DFT results

crystal  method  remark  Te-F bond distance to the departing ligand in the reactant complex [Å]  total WMBO to the leaving ligand  reciprocal of the compliance constant of the bond that breaks [N/m]  Bader charge of the leaving ligand in the reactant [e]  electronic dissociation energy to unrelaxed fragments [kJ mol⁻¹]
gas-phase reaction TeF → Te + F  PBE0-D3(BJ)  spin-orbit coupling is treated only roughly  1.904  0.76  392  -0.66  344